First-principles data

Calculations on the gas-phase reaction Ge(NMe2)4 → GeH(NMe2)3 + MeN=CH2 with r2SCAN-D4//PBE0-D3(BJ) (remark: not checked against measurements) yield a ΔH^‡(298 K), single step of 281.5 kJ/mol.

Calculations on Zn(C2H5)2 + CH3OH → Zn(C2H5)(CH3O) + C2H6 (gas-phase protonolysis) with PBE0-D3(BJ)//ωB97X-D3(BJ) (remark: the same calculation in ωB97M-V missed its lab check on activation energies) yield an enthalpy barrier at 298 K with respect to the free reactants on the singlet potential energy surface of 53.1 kJ/mol.

With ωB97M(2)//PBE0-D3(BJ), we obtain for the gas-phase reaction ReF6 + H2O → ReF5(OH) + HF (remark: not checked against measurements; spin-orbit coupling is treated only roughly; the barrier from the reactants' complex may be much higher) an enthalpy of activation, ΔH‡, at T = 298 K for a single step, with separated reactants as the zero of enthalpy of 66.9 kJ/mol.

Calculations on the gas-phase reaction TiCp2Cl2 + H2O → TiCpCl2(OH) + CpH with ωB97M-V//PBE0-D3(BJ) (remark: not checked against measurements; the barrier from the reactants' complex may be much higher) yield an enthalpy of activation, ΔH‡, at T = 298 K for a single step, with separated reactants as the zero of enthalpy of 99.7 kJ/mol, a ΔG‡ (298 K, 1 bar), one step, relative to separated reactants of 142 kJ/mol, a ΔG‡ (500 K, 1 bar), one step, relative to separated reactants of 171 kJ/mol and a ΔG‡ (700 K, 1 bar), one step, relative to separated reactants of 200 kJ/mol.

Calculations on the gas-phase reaction HfCl4 + NH3 → HfCl3(NH2) + HCl with ωB97M(2)//PBE0-D3(BJ) (remark: not checked against measurements; the saddle lies below the separated products; the barrier from the reactants' complex may be much higher) yield an enthalpy of activation, ΔH‡, at T = 298 K for a single step, with separated reactants as the zero of enthalpy of 72.2 kJ/mol.

With PBE0-D3(BJ)//ωB97X-D3(BJ), we obtain for the gas-phase reaction SiCl3(CH2CH2CH3) + cyclo[NHSiH2NHSiH2] → SiCl2(CH2CH2CH3)(NHSiH2NHSiH2Cl) (second reactant: a molecular model of a silazane ring of two Si; surface modeled: silicon nitride) (remark: not checked against measurements; a structure keeps a stray imaginary mode; part of the path wasn't followed, so the barrier may be higher) an enthalpy barrier at 298 K with respect to the free reactants on the singlet potential energy surface of 21.4 kJ/mol.

With PBE0-D3(BJ)//ωB97X-D3(BJ), we obtain for vapor-phase SiCl2 insertion into a bond of SiH3N(CH3)2 producing CH3N(CH3)SiH2SiHCl2 (remark: the same calculation in ωB97M-V missed its lab check on activation energies) an enthalpy barrier at 298 K with respect to the free reactants on the singlet potential energy surface of 6.7 kJ/mol.

Calculations on the gas-phase reaction Al(iPr-amd)I2 → AlHI2 + CH3CH(CH3)NC(CH3)NC(CH3)CH3 (iPr-amd: N,N'-diisopropylacetamidinate) with ωB97M-V//PBE0-D3(BJ) (remark: this method missed its lab check on main-group barriers; the saddle lies below the separated products; a bond opens before this saddle, over an unknown barrier) yield a ΔH‡_298 (single step) of 188.5 kJ/mol.

Calculations on the gas-phase reaction MoHF5 → MoF4 + HF with r2SCAN-D4//PBE0-D3(BJ) (remark: not checked against measurements; the products need a change of spin) yield a ΔH^‡(298 K), single step of 87.7 kJ/mol.

With ωB97M-V//PBE0-D3(BJ), we obtain for the gas-phase reaction MoO2Cl2 + NH3 → MoO2Cl(NH2) + HCl (remark: not checked against measurements; the barrier from the reactants' complex may be much higher) an enthalpy of activation, ΔH‡, at T = 298 K for a single step, with separated reactants as the zero of enthalpy of 70.0 kJ/mol, a ΔG‡ (298 K, 1 bar), one step, relative to separated reactants of 112 kJ/mol, a ΔG‡ (500 K, 1 bar), one step, relative to separated reactants of 141 kJ/mol and a ΔG‡ (700 K, 1 bar), one step, relative to separated reactants of 170 kJ/mol.

With ωB97M(2)//PBE0-D3(BJ), we obtain for the gas-phase reaction Ta(NEtMe)5 + NH3 → Ta(NH2)(NEtMe)4 + HNEtMe (remark: not checked against measurements; the barrier from the reactants' complex may be much higher) an enthalpy of activation, ΔH‡, at T = 298 K for a single step, with separated reactants as the zero of enthalpy of 24.9 kJ/mol.

With PBE0-D3(BJ)//ωB97X-D3(BJ), we obtain for the gas-phase abstraction Co(tmeda)Cl2 + CH3 → Co(tmeda)Cl + CH3Cl (tmeda: tetramethylethylenediamine) (remark: the same calculation in ωB97M-V missed its lab check on activation energies) a transition-state enthalpy relative to the separated reactants at 298 K for the triplet pathway of 88.7 kJ/mol.

With PBE0-D3(BJ), we obtain for the gas-phase reaction Zn(OiPr)2 + H2O → Zn(OH)(OiPr) + iPrOH (remark: not checked against measurements; the saddle lies below the separated products; the reactants first form a complex; the barrier from the reactants' complex may be much higher) an enthalpy of activation, ΔH‡, at T = 298 K for a single step, with separated reactants as the zero of enthalpy of -27.0 kJ/mol and a S(TS) − ΣS(separated reactants) at 298 K and 1 bar, one step of -158 J/(mol K).

With CCSD(T)//PBE0-D3(BJ), we obtain for the gas-phase reaction Ag(NEt2) → Ag(NHEt) + C2H4 (remark: not checked against measurements) a ΔH^‡(298 K), single step of 206.8 kJ/mol.

With CCSD(T)//PBE0-D3(BJ), we obtain for the gas-phase reaction MoCpH(CO)3 + NH3 → MoCp(NH2)(CO)3 + H2 (remark: not checked against measurements; the barrier from the reactants' complex may be much higher) an enthalpy of activation, ΔH‡, at T = 298 K for a single step, with separated reactants as the zero of enthalpy of 274.1 kJ/mol.

Calculations on the gas-phase silylation TiCl4 + SiH4 → Ti(SiH3)Cl3 + HCl with PW6B95-D3(BJ)//ωB97X-D3(BJ) (remark: not checked against measurements) yield an enthalpy barrier at 298 K with respect to the free reactants on the singlet potential energy surface of 182.2 kJ/mol.